Computed values

[PET-OMat-S (machine-learned potential)] Co₂Cu₃Al₃ (Pmmm): lowest zone-center optical phonon frequency (negative if imaginary) = 103.4 1/cm
[PET-OMat-S (machine-learned potential)] Ti₂Mn₂Pd₂AlGe (P4̄m2): lowest zone-center optical phonon frequency (negative if imaginary) = 106.6 1/cm
[SOGGA11] Al₄P₃Bi (I4̄2m): lowest zone-center optical phonon frequency (negative if imaginary) = 70.26 1/cm
[MACE-MPA-0+D3(BJ) (machine-learned potential)] C₇H₁₀O₅ (P1): lowest zone-center optical phonon frequency (negative if imaginary) = 74.22 1/cm
[DFT (PBEsol)] CmPt₂ (Fd3̄m), at 3 GPa: lowest zone-center optical phonon frequency (negative if imaginary) = 47.04 1/cm
[DFT (PBEsol)] SiO₂ (I4₁/amd), started as anatase: lowest zone-center optical phonon frequency (negative if imaginary) = 336.9 1/cm, average ε_∞ = 3.275, static refractive index n(0) averaged over directions = 1.810, linear birefringence (e-ray index minus o-ray index) = 0.017 [experiment: SiO2 (amorphous): refractive index 1.458 (visible); SiO2 (phase not stated): electronic permittivity 2.37; SiO2 (quartz, P3121): size of the birefringence 0.009 (approximate value)]
[PET-OMat-S (machine-learned potential)] Ba2VInAl2S8 (P-42m): lowest zone-center optical phonon frequency (negative if imaginary) = 46.32 1/cm
[MACE-MPA-0 (machine-learned potential)] La₄AgPdSn₈ (Cm): lowest zone-center optical phonon frequency (negative if imaginary) = 13.88 1/cm
[MACE-MPA-0 (machine-learned potential)] Sr₂AuCd₃ (Imm2): lowest zone-center optical phonon frequency (negative if imaginary) = -28.01 1/cm
[PET-OMat-S (machine-learned potential)] L21 VFe₂Al, +1% biaxial strain in the (001) plane, other dimensions held: lowest zone-center optical phonon frequency (negative if imaginary) = 222.4 1/cm
[EAM (force field)] W₂MoCo (R3̄m): lowest zone-center optical phonon frequency (negative if imaginary) = 54.74 1/cm
[MACE-MPA-0 (machine-learned potential)] YTaNi₂Sn₂ (R3m): lowest zone-center optical phonon frequency (negative if imaginary) = 89.47 1/cm
[SevenNet-l3i5 (machine-learned potential)] Sr₂Pt₃AuPb₄ (P4̄m2): lowest zone-center optical phonon frequency (negative if imaginary) = -34.07 1/cm
[PET-OMat-S (machine-learned potential)] Y₂CoWO₆ (R3̄): lowest zone-center optical phonon frequency (negative if imaginary) = -90.75 1/cm
[hybrid DFT (HSE06)] Rb₃NiH₆ (Fm3̄m): lowest zone-center optical phonon frequency (negative if imaginary) = 72.59 1/cm
[PET-OMat-S+D3(BJ) (machine-learned potential)] Ga₆TeSe₂S₃ (P3m1): lowest zone-center optical phonon frequency (negative if imaginary) = 15.79 1/cm
[MACE-MPA-0 (machine-learned potential)] Pt3Se4 (C2/m): lowest zone-center optical phonon frequency (negative if imaginary) = 20.61 1/cm
[PET-OMat-S (machine-learned potential)] ZnVO₃ (R3̄): lowest zone-center optical phonon frequency (negative if imaginary) = 97.17 1/cm
[MACE-MPA-0 (machine-learned potential)] PbNiO₃ (Pm3̄m): lowest zone-center optical phonon frequency (negative if imaginary) = -110.9 1/cm
[DFT (PBEsol)] ordered Ta₀.₅Nb₀.₅Mo (Pmmm), -1% biaxial strain in the (010) plane: lowest zone-center optical phonon frequency (negative if imaginary) = 163.9 1/cm
[Stillinger-Weber (force field)] Cd₃Hg₃S₂Se₄ (P3m1): lowest zone-center optical phonon frequency (negative if imaginary) = 27.72 1/cm
[PET-OMat-S (machine-learned potential)] YIn₃C₃ (P6₃/mmc): lowest zone-center optical phonon frequency (negative if imaginary) = 44.51 1/cm
[DFT (PBEsol)] CaYPt2Ga (Imm2): lowest zone-center optical phonon frequency (negative if imaginary) = 83.92 1/cm
[PET-MAD-S 1.6 (machine-learned potential)] Sn3Ge5Pb6 (Cm): lowest zone-center optical phonon frequency (negative if imaginary) = 16.14 1/cm
[SevenNet-0 (machine-learned potential)] TaNb₂Co₂Al₇ (Cm): lowest zone-center optical phonon frequency (negative if imaginary) = 69.91 1/cm
[MACE-MPA-0 (machine-learned potential)] Cr₆SnPb (Pm3̄): lowest zone-center optical phonon frequency (negative if imaginary) = 61.89 1/cm
[PET-OMat-S (machine-learned potential)] HfWSi (P6̄2m): lowest zone-center optical phonon frequency (negative if imaginary) = 90.70 1/cm
[PET-OMat-S (machine-learned potential)] Zr₄Ni₅Pt₃Sn₄ (P4̄3m): lowest zone-center optical phonon frequency (negative if imaginary) = -54.44 1/cm
[HSEsol] half-Heusler TiNiGe (F-43m): lowest zone-center optical phonon frequency (negative if imaginary) = 256.9 1/cm
[MACE-MPA-0 (machine-learned potential)] Nb₅Cr (P4/mmm): lowest zone-center optical phonon frequency (negative if imaginary) = 46.80 1/cm
[CHGNet 0.3.0 (machine-learned potential)] PtB₂SiO₆ (R3̄): lowest zone-center optical phonon frequency (negative if imaginary) = 127.0 1/cm
[MACE-MPA-0 (machine-learned potential)] Mg₂La₂Sb₂C (I4/mmm): lowest zone-center optical phonon frequency (negative if imaginary) = 66.05 1/cm